DFT results

- Er3Si5/silicon(001) Schottky contact, with interfacial N: r²SCAN with HSE06 band edges (remark: this method failed its lab check; 4f levels left out) n-type barrier height 0.30 eV, p-type barrier height 0.82 eV